Calculated properties

Compound, Space group, Case, experiment, Method, Remark, Result
layered Li2MnO3, C2/m, uniaxial [010] strain of +1.6%, -, DFT-LDA, -, magnetic moment 0.00 Bohr magnetons per atom
AlB2-type ScB2, P6/mmm, -0.5% uniaxial strain along [1-100], -, DFT (PBE), -, "N(E) within ~0.2 eV of EF 0.304 states/eV per atom; mean Fermi velocity ⟨vF⟩ 6.040 10⁵ m/s; E_strain 0.410 meV atom⁻¹; uniaxial stress (+ tensile, − compressive) -2.490 GPa"
GaGeSc3, Pm-3m, -, -, PET-OMAD-S (machine-learned potential), -, longitudinal wave velocity of the polycrystalline aggregate 5.571 km s⁻¹; polycrystalline shear wave velocity 3.239 km s⁻¹; Debye temperature ΘD from the average sound velocity 369.1 K
Ga2N4NbTa, P-6m2, -, -, PET-OMat-S (machine-learned potential), -, V/N 10.3 Å3/atom
Cu2Pt, C2/m, -, -, DFT (PBE), -, minimum first-shell distance around Cu 2.549 angstrom; distance from Cu to its farthest first-shell neighbor 2.767 angstrom
CaO3Ti, Pm-3m, lattice fixed to that of CaZrO3, -, DFT (r2SCAN), -, mean distance to the closest neighbouring atom 2.228 angstrom; mean distance between the titanium site and the 6 closest atoms 2.057 angstrom
CrNiTe2, P-3m1, uniaxial [11-20] strain of -3%, -, DFT (PBE), -, calculated band-gap energy 0.00 eV
N2SiZn, R-3m, ε_biax = -1% in the (0001) plane, -, SevenNet-l3i5 (machine-learned potential), -, V/N 8.7 Å3/atom
TaNbC, P-3m1, "+1.5% biaxial strain in the (11-20) plane, other dimensions held", -, DFT (PBE), without LO-TO splitting, highest phonon wavenumber at q = 0 (without LO–TO splitting) 617 1/cm
SrAl4, I4/mmm, -, -, DFT (PBE), doubtful, N(E) within ~0.2 eV of EF 0.239 states/eV per atom
AsGa4P2Sb, R3m, -, -, r²SCAN+SOC, -, incompressibility 71 GPa
luzonite AlAs4Ga3, -, -, -, DFT (PBE), -, incompressibility 63 GPa
BCV2, P4/mmm, -, -, DFT (PBE), -, V/N 9.4 Å3/atom
Mn3AlC, Pm-3m, -0.8% uniaxial strain along [110], "unstrained Mn3AlC (perovskite type, Pm-3m): ordered moment 1.25 μB (for Mn)", DFT (PBEsol), -, N(E) within ~0.2 eV of EF 0.772 states/eV per atom; spin polarization ratio near the Fermi energy -41.01 %; highest spin magnetic moment among all atomic sites 1.330 μB
LiCu3Si2, P-3m1, -, -, DFT (PBE), -, V/N 14.7 Å3/atom
HfSi2Ta, Pmmm, -, -, DFT-LDA, -, V/N 15.9 Å3/atom
Ta3NbC4, Cmmm, -, -, LAK, -, N(E) within ~0.2 eV of EF 0.309 states/eV per atom
HfO6TiV, P3m1, under 10 GPa, -, PBEsol+U, -, magnetic moment 0.11 Bohr magnetons per atom
Sc2Se2Te, -, "nanosheet, biaxially strained in plane by +1.2%", -, DFT-LDA, -, CBM effective mass 0.74 m_e
ReO3-type O3W, -, uniaxial [001] strain of -2%, unstrained O3W (P21/c): band gap 2.75 eV (crystalline), GLLB-SC, -, calculated band-gap energy 2.09 eV
Ag6Mo, Fm-3m, "uniaxial ε_[111] = -1.5%, ε⊥ = 0", -, DFT (PBEsol), -, magnetic moment 0.57 Bohr magnetons per atom
YAlB2N4, P3m1, -, -, rev-vdW-DF2, -, ρ 4.272 g/cm³; mean distance to the closest neighbouring atom 1.751 angstrom; lattice parameter a 2.904 angstrom; c lattice constant 10.30 angstrom; mean distance between the yttrium site and the 3 closest atoms 2.103 angstrom
PbSiGe2, Cm, on the lattice of SnSiGe2, -, DFT (PBE), -, N(E) within ~0.4 eV of EF 0.160 states/eV per atom
B4PN3, P-43m, -, -, DFT (PBEsol), -, reciprocal of the direction-averaged inverse hole effective mass 0.412 m_e; modulus of rigidity (Hill average) 267.4 GPa; E_Hill 613.5 GPa; elastic stiffness constant C11 578.1 GPa; elastic stiffness constant C12 145.5 GPa